Calculated properties

PBEsol gives Sc2InGaO6 [R3] (remark: doubtful: it includes the strain energy of another functional's geometry) an alloy formation enthalpy from the R32 parent compounds ScInO3 and ScGaO3 of -1.893 meV per atom.